{"formula": "KPtNpS₃", "sg": "Cmcm", "xc": "r²SCAN", "unsigned on-site spin magnetic moment (Pt, w/ SOC) [Bohr magnetons]": 0.13, "unsigned on-site spin magnetic moment (Np, w/ SOC) [Bohr magnetons]": 2.79}
{"formula": "LaYSbO₂", "sg": "I4mm", "xc": "r²SCAN", "unscreened free-electron (Drude) plasma energy [eV]": 4.38, "lowest principal unscreened plasma frequency [eV]": 0.26, "lowest bulk plasmon energy [eV]": 2.14, "transparency bandwidth above the plasmon resonance [eV]": 0.65, "solar absorptance α_s (opaque) [%]": 52, "daylight transmittance of a 10 nm film [%]": 93}
{"formula": "Mg₂MoPt₉", "sg": "P4/mmm", "xc": "r²SCAN", "closest Mg–Pt contact distance [angstrom]": 2.74, "closest Mo–Pt contact distance [angstrom]": 2.75, "nearest-neighbour spacing d(Pt–Pt) [angstrom]": 2.75}
{"formula": "Mg3Rh3CuGa2", "sg": "P-62m", "xc": "r²SCAN", "copper electric field gradient (V_zz) [×10²¹ V/m²]": 4.90, "η_Q(Cu)": 0.00, "modulus of the copper nuclear quadrupole coupling e²Qq/h [MHz]": 26.0, "highest NQR transition frequency for Cu [MHz]": 13.0, "gallium electric field gradient (V_zz) [×10²¹ V/m²]": 4.94, "η_Q(Ga)": 0.00}
{"formula": "Ag4TiS5", "sg": "I4", "xc": "r²SCAN", "heat of formation [eV atom⁻¹]": -0.45}
{"formula": "ZnAlF₅", "sg": "Immm", "xc": "r²SCAN", "modulus of the aluminum nuclear quadrupole coupling e²Qq/h [MHz]": 1.15, "highest NQR transition frequency for Al [MHz]": 0.322}
{"formula": "AlCrSe₃", "sg": "Cmc2₁", "xc": "HSE", "calculated E_gap [eV]": 1.24}
{"formula": "Bi3VO7", "sg": "P-1", "xc": "r²SCAN shifted to the HSE06 gap", "static refractive index n(0)": 2.24, "electronic dielectric constant": 5.00, "real refractive index (589 nm)": 2.32, "optical birefringence (λ → ∞)": 0.058, "Δn(589 nm)": 0.067, "Abbe value": 21}